Q: What does r2SCAN+rVV10 give for Ba4Bi3 in I-43d?
A: The net spin moment is 0.00 μB/atom.

Task: estimate the r2SCAN+rVV10 result for spinel TiS2.
Answer: net spin moment 0.00 μB/atom

Task: estimate the DFT-r2SCAN result for OsBeSi in Ama2.
Answer: net spin moment 0.00 μB/atom

Q: What does DFT-r2SCAN give for rutile PtO2 in P42/mnm?
A: The net spin moment is 0.00 μB/atom.